Calculated properties

With DFT (PBE), we obtain for RuFe3Pb4 (R3) an E_form of 0.52 eV atom⁻¹.

With DFT (PBEsol), we obtain for Zn3P2 (Pn-3m) an E_form of 0.00 eV atom⁻¹. In the lab, Zn3P2 (P42/nmc) shows a formation enthalpy of -38 kcal/mol (298 K).

Calculations on Ca2CeWS6 (P4/mmm) with DFT (PBEsol) yield an E_form of -1.05 eV atom⁻¹.

Calculations on Sn2GeSiO8 (P2/m) with DFT (PBEsol) yield an E_form of -1.95 eV atom⁻¹.